Simulation summary

* rock salt lutetium bismuthide: r²SCAN (remark: without LO-TO splitting) ω_max(Γ) 117 cm-1
* monoclinic HgSnSTe [P2/m]: PET-OMAD-S (machine-learned potential) atomic volume 25.1 Å^3/atom